CsK3Pt2C4 (space group P3m1) by PBE (remark: doubtful: the cell and its end members may not have kept one structure) => energy of mixing from Cs2PtC2 and K2PtC2 in the P-3m1 structure 17.19 meV/atom